Within DD-RSH-CAM, trigonal F6GaKSn [P312, trigonal] is found to have a computed Eg (direct) of 7.469 eV.